DFT results

Q: What does r2SCAN+rVV10 give for one Kr atom in amorphous HfAl2O5 network (at one cell's bottleneck, in a ring of 4 Al, 2 Hf and 6 O atoms, centred 1.54 Å from the nearest atom of the undisturbed glass, closest contact Kr to O 2.54 Å) (remark: a learned potential made the glass; bonds of the glass change; a lower path may be missing)?
A: The length of the hop over the barrier is 3.5 Å, the largest net move of an atom of the glass in the hop over the barrier is 1.5 Å, the barrier of that single hop from its shallower side (at coarser settings) is 1.76 eV and the barrier of that single hop from its deeper side (at coarser settings) is 2.11 eV.

Q: What does r2SCAN+rVV10 give for one Ne atom in amorphous SnO2 network (at one cell's bottleneck, in a ring of 5 Sn and 5 O atoms, centred 1.67 Å from the nearest atom of the undisturbed glass, closest contact Ne to O 2.22 Å) (remark: a learned potential made the glass)?
A: The length of the hop over the barrier is 3.1 Å, the largest net move of an atom of the glass in the hop over the barrier is 0.7 Å, the barrier of that single hop from its shallower side (at coarser settings) is 0.37 eV and the barrier of that single hop from its deeper side (at coarser settings) is 0.93 eV.

Task: estimate the r2SCAN+rVV10 result for one H2O molecule in amorphous Na2Si2O5 network (at one cell's bottleneck, in a ring of 4 Na, 2 Si and 6 O atoms, centred 1.94 Å from the nearest atom of the undisturbed glass, closest contact H to O 1.48 Å) (remark: a learned potential made the glass; bonds of the glass change; for the intact gas, which may also react with the glass; one of the path's saddles is unconfirmed, so the barrier may be too low; a lower path may be missing).
Answer: length of the hop over the barrier 4.4 Å, largest net move of an atom of the glass in the hop over the barrier 0.6 Å, barrier of that single hop from its shallower side (at coarser settings) 0.65 eV and barrier of that single hop from its deeper side (at coarser settings) 1.24 eV

Task: estimate the r2SCAN+rVV10 result for one CO molecule in amorphous TiSi2O6 (at one cell's bottleneck, in a ring of 3 Ti, 4 Si and 7 O atoms, centred 2.13 Å from the nearest atom of the undisturbed glass, closest contact C to O 2.46 Å) (remark: a learned potential made the glass).
Answer: length of the hop over the barrier 5.9 Å, largest net move of an atom of the glass in the hop over the barrier 0.7 Å, barrier of that single hop from its shallower side (at coarser settings) 0.79 eV and barrier of that single hop from its deeper side (at coarser settings) 0.86 eV

Q: What does r2SCAN+rVV10 give for one Kr atom in silicon (amorphous, hydrogenated, 10 at.% H, cell formula H12Si108) (at one cell's bottleneck, in a ring of 16 Si atoms, centred 1.36 Å from the nearest atom of the undisturbed glass, closest contact Kr to H 2.31 Å) (remark: a learned potential made the glass)?
A: The length of the hop over the barrier is 5.8 Å, the largest net move of an atom of the glass in the hop over the barrier is 0.4 Å, the barrier of that single hop from its shallower side (at coarser settings) is 1.85 eV and the barrier of that single hop from its deeper side (at coarser settings) is 2.17 eV.

Q: What does r2SCAN+rVV10 give for one Ar atom in amorphous SiCN:H dielectric whose H atomic fraction is 21% (represented by Si46N32C26H28) (at one cell's bottleneck, in a ring of 10 Si, 6 C and 4 N atoms, centred 1.69 Å from the nearest atom of the undisturbed glass, closest contact Ar to H 2.24 Å) (remark: the glass is a bond-switching model)?
A: The length of the hop over the barrier is 4.8 Å, the largest net move of an atom of the glass in the hop over the barrier is 0.2 Å, the barrier of that single hop from its shallower side (at coarser settings) is 0.75 eV and the barrier of that single hop from its deeper side (at coarser settings) is 0.85 eV.

Q: What does r2SCAN+rVV10 give for one Cl2 molecule in Si36O75H6 model of amorphous SiO2 with a 1:6 OH-to-Si ratio (at one cell's bottleneck, centred 2.2 Å from the nearest atom of the undisturbed glass, closest contact Cl to H 2.75 Å) (remark: the glass is a bond-switching model)?
A: The length of the hop over the barrier is 2.5 Å, the largest net move of an atom of the glass in the hop over the barrier is 1.1 Å, the barrier of that single hop from its shallower side (at coarser settings) is 0.50 eV and the barrier of that single hop from its deeper side (at coarser settings) is 0.62 eV.